Simulation summary

PBEsol gives AlInP2 on Ga3InAs4 at +0.25% strain, cation first, with Si–Si pairs a magnitude of the barrier strain of 1.89 %.
PBEsol predicts that GaInAsSb on InAs at +1% strain, cation first has a magnitude of the barrier strain of 0.876 %.
PBEsol predicts that the cation-first junction between Al3GaAs4 and underlying GaAs held at −1% strain has a magnitude of the barrier strain of 1.20 %.
PBEsol predicts that anion-initiated GaInAs2 on Ga3InAs4 under +0% strain has a magnitude of the barrier strain of 1.82 %.
PBEsol gives the cation-first junction between AlSb and underlying In2PAs held at +0.9% strain a magnitude of the barrier strain of 1.98 %.
PBEsol predicts that the cation-first junction between AlAs and underlying GaIn3As4 held at +0% strain has a magnitude of the barrier strain of 5.38 %.
PBEsol gives the cation-first junction between AlGaIn2As4 and underlying AlGaAsSb held at +0% strain a magnitude of the barrier strain of 0.408 %.
PBEsol gives CdS on GaAs at +0.8% strain, anion first a magnitude of the barrier strain of 2.04 %.